When the second transition state in the aqueous cleavage of the Ta-O bond of TaO(OH)2-OTaO(OH)2 (a cluster model of Ta2O5) by HO2⁻ (keeping its O-O bond) (3 further explicit waters, etchant at 1 mol/L, a path on which the metal first binds the new group; at this point: H transfer) is calculated with ωB97M-V/SMD//B3LYP-D4, the Wiberg bond index of the Ta–O bond to the leaving group is 0.75.
We ran ωB97M-V/SMD//B3LYP-D4 on the second intermediate (Int2) for HF2⁻ attack on TaO(OH)2-OTaO(OH)2 (a cluster representing Ta2O5) leading to Ta–O bond rupture in water (4 further explicit waters, etchant at 1 mol/L, a path on which the metal first binds the new group; at this point: with the bond whole and a new group other than water on the metal) and found that its Wiberg bond index of the Ta–O bond to the leaving group is 1.01, its IAO charge on the central Ta atom is 2.04 e and its intrinsic atomic orbital (IAO) charge of the departing oxygen is -0.80 e.